a-Mo0.46Ni0.27W0.27 was studied in DFT (r2SCAN) (remark: a learned potential made the glass), where its harmonic cV at 100 K equals 0.144 J g⁻¹ K⁻¹, its harmonic cV at 150 K equals 0.181 J g⁻¹ K⁻¹, its harmonic cV at 200 K equals 0.199 J g⁻¹ K⁻¹, its harmonic cV at 250 K equals 0.209 J g⁻¹ K⁻¹, its harmonic cV at 300 K equals 0.214 J g⁻¹ K⁻¹ and its harmonic cV at 400 K equals 0.220 J g⁻¹ K⁻¹.